formula & case & functional & remark & shortest Si-Ni bond distance [Å] & max. Si-Ni bond distance [Å] & silicon–silicon bond length [Å] & Si–O bond length to the adsorbate [Å] \\
\hline
bare NiSi(010), in the setting Pnma, whose b is the shortest axis & surface Si atom (bonded to 4 Ni and Si, and to O of the adsorbate; level with the adsorbate-free surface's top heavy atom) beside intact adsorbed WOCl4, coverage 0.89 per nm² & r2SCAN+rVV10 & the thin slab distorts; the surface is metastable, as it has a lower form; at best metastable, as a reacted form is lower & 2.24 & 2.44 & 2.43 & 1.68 \\